formula, case, theory, remark, result
extra hydrogen atom in an interstitial position near the boundary between Al2O3 (amorphous) and MoS2 (monolayer), "0.3 Å into the monolayer MoS2 from interface 2, bonded to 1 O at charge +1, bonded to 1 S at charge -1", HSE06+D3(BJ), one site in one model; its depth differs with its charge, "total spin magnetic moment (q = +1) 0.00 μB; shortest bond distance from the H atom, to a neighbouring O, charge state +1 0.958 angstrom; IAO charge of the H atom, charge state +1 0.42 e"
an O dangling bond (backed by two Hf) with Cl in place of the O near the interface of amorphous HfO2 on monolayer MoS2, 1.4 Å into the amorphous HfO2 from interface 2, HSE06+D3(BJ), one site in one model, "total spin magnetic moment (q = 0) 0.00 μB; shortest bond distance from the Cl atom, to a neighbouring Hf, charge state 0 2.445 angstrom; IAO charge of the Cl atom, charge state 0 -0.34 e"
S_O defect near the amorphous HfO2/1L WS2 interface, "1.3 Å into the amorphous HfO2 from interface 1, at a site bonded to 3 Hf", HSE06+D3(BJ), one site in one model, "total spin magnetic moment (q = 0) 0.00 μB; shortest bond distance from the S atom, to a neighbouring Hf, charge state 0 2.500 angstrom; IAO charge of the S atom, charge state 0 -0.58 e"
Si occupying one C site near the interface between (1-100)-oriented 4H-SiC and its SiO2 overlayer, "0.7 Å into the 4H-SiC from interface 1, at a site bonded to 4 Si", HSE06, one site in one model, "total spin magnetic moment (q = +3) 1 μB; shortest bond distance from the Si atom, to a neighbouring O, charge state +3 1.609 angstrom; IAO charge of the Si atom, charge state +3 1.05 e; largest Hirshfeld atomic magnetic moment, on Si, in charge state +3 0.21 μB"
C on O's site with added F near the interface of amorphous SiO2 on amorphous InGaZnO4, 1.7 Å into the amorphous InGaZnO4 from interface 1, HSE06, one site in one model, total spin magnetic moment (q = +1) 0.00 μB
interstitial O near the interface of amorphous HfO2 on amorphous Al2O3, "5.8 Å into the amorphous HfO2 from interface 1, bonded to 3 Hf + 1 O at charge +2, bonded to 4 Hf at charge -2", HSE06, one site in one model; the defect moves or rebonds away from this site; its depth differs with its charge, "total spin magnetic moment (q = -1) 1 μB; shortest bond distance from the O atom, to a neighbouring Hf, charge state -1 2.063 angstrom; IAO charge of the O atom, charge state -1 -0.81 e; largest Hirshfeld atomic magnetic moment, on O, in charge state -1 0.68 μB"
vacant Ge site near the boundary between GeO2 and a Ge(001) substrate, "0.1 Å into the amorphous GeO2 from interface 2, at a site bonded to 1 Ge + 3 O", HSE06, one site in one model; the defect moves or rebonds away from this site, "total spin magnetic moment (q = -1) 1 μB; shortest distance between neighboring atoms across the vacancy, O-Ge, charge state -1 1.73 angstrom; largest Hirshfeld atomic magnetic moment, on Ge, in charge state -1 0.43 μB"
an O vacancy with added F near the interface of Al2O3 on GaN(0001), "1.1 Å into the amorphous Al2O3 from interface 2, the N face, (000-1), of GaN against Al2O3", HSE06, one site in one model, "total spin magnetic moment (q = +1) 0.00 μB; shortest bond distance from the F atom, to a neighbouring Al, charge state +1 1.765 angstrom; IAO charge of the F atom, charge state +1 -0.47 e"